compound; space group; system; method; remark; result
ordered MoSSe₀.₂₅Te₀.₇₅; P3m1; neutral point defect Liᵢ, periodic cell with 36 atoms; LDA; doubtful; density of states within about 0.4 eV of the Fermi energy 0.159 states/eV per atom
ZrTaW2Si8; C222; -; PBEsol; -; density of states within about 0.4 eV of the Fermi energy 0.340 states/eV per atom
B₂CTe; -; point defect Sb_Te in a sheet, 11.1% Sb-doped; PBEsol; doubtful; density of states within about 0.4 eV of the Fermi energy 0.221 states/eV per atom
HfTiS2Se2; P-3m1; Nb substituting for Hf, 1 in 4; PBE+D3(BJ); doubtful; density of states within about 0.4 eV of the Fermi energy 0.315 states/eV per atom
SbAs₄; C2/m; -; PBE; -; density of states within about 0.4 eV of the Fermi energy 0.153 states/eV per atom
fcc Ir; Fm-3m; -; WC; -; density of states within about 0.4 eV of the Fermi energy 0.917 states/eV per atom
Zr₂GaBiTe₂; P4̄m2; -; rev-vdW-DF2; doubtful; density of states within about 0.4 eV of the Fermi energy 0.270 states/eV per atom
InGaCuO₄; R3m; -; PBE; doubtful; "density of states within about 0.4 eV of the Fermi energy 0.260 states/eV per atom; electron spin polarization in an energy window around EF -65.22 %"